DFT results

gas-phase reaction [La(OtBu)3]2 → 2 La(OtBu)3 / a collision-limit estimate on ωB97M-V//PBE0-D3(BJ) (remark: not checked against measurements) / log10 of an upper bound on the high-pressure rate constant in s⁻¹ (200 °C): -7.2 / log10 of an upper bound on the high-pressure rate constant in s⁻¹ (300 °C): -2.4 / log10 of an upper bound on the high-pressure rate constant in s⁻¹ (400 °C): 1.0
amorphous Si3N4, surface groups: 4.3 NH2/nm² + 4.3 NH/nm², reaction [C2H3O2]* + Ru(tmm)(CO)3 → [C2H3O2]Ru(tmm)(CO)2* + CO (Ru(tmm)(CO)3 = tricarbonyl(trimethylenemethane)ruthenium) at a full inhibitor layer of acetic acid (bound by AcOH + NH2* → C2H3O2* + NH3; 4.3 per nm²), less one molecule per cell,, 1.16 nm² supercell, gas pressure 10 Pa / transition-state theory on rev-vdW-DF2//r2SCAN+rVV10 (remark: not checked against measurements; an unconfirmed saddle; its edge-sharing tetrahedra may be unusually reactive; one patch of a glass that a learned potential made; the slab has a lower form; with estimated vibrations) / log10 of the net rate per site in s⁻¹, ignoring competing reactions (150 °C): -14.6 / log10 of the net rate per site in s⁻¹, ignoring competing reactions (250 °C): -11.9 / log10 of the net rate per site in s⁻¹, ignoring competing reactions (350 °C): -10.0
NH2 adsorbed on Mo(110) precovered with 1.7 (Cp) per nm², 1.75 nm² cell / rev-vdW-DF2 (remark: this method missed its lab check on clean surfaces) / formation energy (against NH3(g) and H2(g)): -1.16 eV
α-cristobalite SiO2(101) surface with 4.9 single silanol groups per nm², band of the rock of CH3 bonded to N (mixed with the symmetric N-C stretch of CH3 bonded to N; the 5th highest in wavenumber of 5 such; one mode per cell) at the reacting site after the step O-H* + SiMe2(NMe2)2 → O-SiMe(NMe2)2* + CH4, lateral cell size 1.6 nm² / r2SCAN+rVV10 (remark: such values missed their lab check in r2SCAN+rVV10; the product may have lower forms) / harmonic wavenumber: 1020 cm-1 / harmonic wavenumber with D in place of H: 856 cm-1
amorphous multicomponent oxide with In, Ga and Zn cations in a mole ratio of 2:1:3, Zn atom (neighbours O at 1.89, 1.90, 1.98 and 2.16 Å; nearest metal Zn at 3.00 Å), quenched structure 1, no defects / r2SCAN ΔSCF (remark: not checked against measurements; a learned potential made the glass) / core-level Zn 2p binding-energy shift (relative to its element's mean in the defect-free film): -0.04 eV
SiO2-covered Si(001) (model #2), Si atom (bonded to 4 Si at 2.33 to 2.36 Å; 2.6 Å from the defect's centre; 6.5 Å into the Si from the interface) at interstitial H (charge -1; 9.1 Å into the Si from the interface) in a stack / PBEsol ΔSCF on HSE06 geometries (remark: atoms' shifts narrowly missed their lab check; one small model of the interface; the frozen core made Si's shifts 12% too large in test molecules) / core-level Si 2p binding-energy shift (relative to the same atom without the defect): -0.50 eV / initial-state part of the Si 2p shift (relative to the same atom without the defect): -0.47 eV / final-state (screening) part of the Si 2p shift (relative to the same atom without the defect): -0.03 eV
homogeneous gas reaction In(CH3)3 + OH → In(CH2)(CH3)2 + H2O (abstraction route) / ωB97M-V//ωB97X-D3(BJ) (remark: this method missed its lab check on activation energies) / activation enthalpy at 298 K (from separated reactants, doublet path): -53.5 kJ/mol
e + CH3CHF2 → F + CH3CHF+ + 2e (dissociative ionization, gas phase), parent molecule: 1,1-difluoroethane / r2SCAN-D4//ωB97X-D3(BJ) / thermochemical threshold energy at 0 K: 12.96 eV
reaction RuH(PF3)4(g) + e⁻ → Ru(PF3)4⁻(g) + H(g) / B2GP-PLYP-D3(BJ)//ωB97X-D3(BJ) (remark: not checked against measurements) / thermochemical threshold energy at 0 K: -0.41 eV
wurtzite GaN co-doped with Ca (8.33% of cation sites) and Si (8.33% of cation sites), (0001) film, -2% biaxial strain, one Ga40Ca4Si4N48 SQS / r2SCAN+rVV10 / effective coordination number of N: 3.7 / mean bond length of N: 1.911 Å
atomic O adsorbed on Al/Sc-terminated Al3Sc(111) / optB88-vdW//rev-vdW-DF2 (remark: the same calculation in rev-vdW-DF2 missed its lab check) / formation energy (against H2O(g) and H2(g)): -2.37 eV
gas-phase reaction AlMe3(SMe2) → AlMe3 + Me2S / PBE0-D3(BJ) (remark: this method missed its lab check) / bond dissociation enthalpy at 298 K: 76.2 kJ/mol / reaction entropy at 298 K and 1 bar: 155 J/(mol K)